First-principles data

Formula	Theory	Nearest-neighbour distance to Ta at the preferred adsorption site [Å]	Adatom height at the lowest-energy site, relative to the outermost atom of the clean surface [Å]	net atomic charge from Bader analysis at the most stable site [e]	Unsigned Hirshfeld spin moment of the adatom in its ground-state adsorption site [μB]
isolated iridium adatom on the (110) surface of tantalum subjected to 1.5% tensile biaxial strain	r²SCAN+rVV10	2.45	1.71	-1.23	0.00